First-principles data

| Crystal | System | Theory | Remark | Mean abs(C_Q) of ⁶⁷Zn for 4 sites with Zn as that atom [MHz] | Unsigned ⁶⁷Zn QCC (C_Q), min. over 4 Zn sites [MHz] | Maximum absolute nuclear quadrupole coupling constant C_Q of zinc-67 among 4 sites where that atom is zinc [MHz] | SD (1σ) of abs(C_Q) for ⁶⁷Zn over 4 Zn sites [MHz] |
|---|---|---|---|---|---|---|---|
| a-InGaZnO4 at a low density of 5.24 g/cm³ | metal with a share of the trapped electrons at interstitial H (charge -1; with two electrons trapped on metals) | HSE06 on r2SCAN geometries | such values missed their lab check; a learned potential made the glass; some sites may ionize in a larger cell; most sites include a lasting rearrangement of the glass; most sites are probably less stable than at charge +1 | 24.1 | 11.0 | 42.3 | 13.1 |